Simulation summary

[GGA-PBE] ordered PbSe₀.₅Te₀.₅ [R3̄m, #166], (112̄0) face, 4.4 Å slab (remark: doubtful: it includes the strain energy of another functional's geometry): surface energy = 0.17 J/m²